ZrGeSb [P4/nmm, no. 129], face: (1 0 0), rich: Zr | DFT (r2SCAN) | minimum surface energy among (100) terminations at the Zr-rich end of the chemical potential range: 1.04 J/m²